First-principles data

[transition-state theory on rev-vdW-DF2 on r2SCAN+rVV10 geometries] Na2Si2O5 (amorphous), one Ar atom (remark: not checked against measurements; a learned potential made the glass; uncertain by an order of magnitude or more; a real film may be far more permeable): 5-cell median of log₁₀ permeability at 25 °C in the dilute limit, with permeability in mol·m/(m²·s·Pa) = -45.7, 5-cell median of log₁₀ permeability at 200 °C in the dilute limit, with permeability in mol·m/(m²·s·Pa) = -33.9, 5-cell median of log₁₀ permeability at 400 °C in the dilute limit, with permeability in mol·m/(m²·s·Pa) = -28.0
[transition-state theory on r2SCAN+rVV10] amorphous HfAl2O5, one N2 molecule, at one cell's bottleneck, in a ring of 4 Al, 2 Hf and 6 O atoms, centred 1.58 Å from the nearest atom of the undisturbed glass, closest contact N to O 2.06 Å (remark: not checked against measurements; a learned potential made the glass; bonds of the glass change; for the intact gas, which may also react with the glass; the gas is partly an ion, which semilocal DFT favours; one of the path's saddles is unconfirmed, so the barrier may be too low; a lower path may be missing; uncertain by an order of magnitude or more; a real film may be far more permeable): log₁₀[P/(mol m⁻¹ s⁻¹ Pa⁻¹)] (that cell, dilute gas, 25 °C) = -109.6, log₁₀[P/(mol m⁻¹ s⁻¹ Pa⁻¹)] (that cell, dilute gas, 200 °C) = -74.9, log₁₀[P/(mol m⁻¹ s⁻¹ Pa⁻¹)] (that cell, dilute gas, 400 °C) = -57.3
[transition-state theory on rev-vdW-DF2 on r2SCAN+rVV10 geometries] Zr2Al2O7 (amorphous), one H2 molecule (remark: not checked against measurements; a learned potential made the glass; for the intact gas, which may also react with the glass; uncertain by an order of magnitude or more; a real film may be far more permeable; in some cells one of the path's saddles is unconfirmed, so the barrier may be too low, or a lower path may be missing, or the gas reacts beyond the saddle, or the gas only turns or shifts at the saddle): 5-cell median of log₁₀ permeability at 25 °C in the dilute limit, with permeability in mol·m/(m²·s·Pa) = -55.9, 5-cell median of log₁₀ permeability at 200 °C in the dilute limit, with permeability in mol·m/(m²·s·Pa) = -40.3, 5-cell median of log₁₀ permeability at 400 °C in the dilute limit, with permeability in mol·m/(m²·s·Pa) = -32.4
[transition-state theory on rev-vdW-DF2 on r2SCAN+rVV10 geometries] ZrSiO4 (amorphous), one H2 molecule (remark: not checked against measurements; a learned potential made the glass; uncertain by an order of magnitude or more; a real film may be far more permeable): 5-cell median of log₁₀ permeability at 25 °C in the dilute limit, with permeability in mol·m/(m²·s·Pa) = -32.1, 5-cell median of log₁₀ permeability at 200 °C in the dilute limit, with permeability in mol·m/(m²·s·Pa) = -25.2, 5-cell median of log₁₀ permeability at 400 °C in the dilute limit, with permeability in mol·m/(m²·s·Pa) = -21.6, 5-cell median of log₁₀ permeability at 900 °C in the dilute limit, with permeability in mol·m/(m²·s·Pa) = -18.0
[transition-state theory on PBE0-D3(BJ) on r2SCAN+rVV10 geometries] bond-switch-generated a-SiO2 of normal density, one HF molecule (remark: not checked against measurements; the glass is a bond-switching model; uncertain by an order of magnitude or more; a real film may be far more permeable): 5-cell median of log₁₀ permeability at 200 °C in the dilute limit, with permeability in mol·m/(m²·s·Pa) = -16.4, 5-cell median of log₁₀ permeability at 400 °C in the dilute limit, with permeability in mol·m/(m²·s·Pa) = -16.0, 5-cell median of log₁₀ permeability at 900 °C in the dilute limit, with permeability in mol·m/(m²·s·Pa) = -15.4
[transition-state theory on PBE0-D3(BJ) on r2SCAN+rVV10 geometries] amorphous WO3, one Ar atom (remark: not checked against measurements; a learned potential made the glass; its cells are open ones, with large voids; uncertain by an order of magnitude or more; a real film may be far more permeable; in some cells one of the path's saddles is unconfirmed, so the barrier may be too low, or a lower path may be missing, or the top is approximate, as no saddle converged): 3-cell median of log₁₀ permeability at 200 °C in the dilute limit, with permeability in mol·m/(m²·s·Pa) = -12.5, 3-cell median of log₁₀ permeability at 400 °C in the dilute limit, with permeability in mol·m/(m²·s·Pa) = -12.7
[transition-state theory on rev-vdW-DF2 on r2SCAN+rVV10 geometries] amorphous TiSi2O6, one NH3 molecule (remark: not checked against measurements; a learned potential made the glass; may hold only below about 10^-7 Pa; uncertain by an order of magnitude or more; a real film may be far more permeable; in some cells one of the path's saddles is unconfirmed, so the barrier may be too low, or a lower path may be missing, or counted from a lower form of the glass): 5-cell median of log₁₀ permeability at 25 °C in the dilute limit, with permeability in mol·m/(m²·s·Pa) = -25.1
[transition-state theory on r2SCAN+rVV10] GeO2 (amorphous), one He atom, at one cell's bottleneck, in a ring of 8 Ge and 8 O atoms, centred 2.24 Å from the nearest atom of the undisturbed glass, closest contact He to O 2.38 Å (remark: not checked against measurements; a learned potential made the glass; uncertain by an order of magnitude or more; a real film may be far more permeable): log₁₀[P/(mol m⁻¹ s⁻¹ Pa⁻¹)] (that cell, dilute gas, 25 °C) = -16.1, log₁₀[P/(mol m⁻¹ s⁻¹ Pa⁻¹)] (that cell, dilute gas, 200 °C) = -15.0, log₁₀[P/(mol m⁻¹ s⁻¹ Pa⁻¹)] (that cell, dilute gas, 400 °C) = -14.4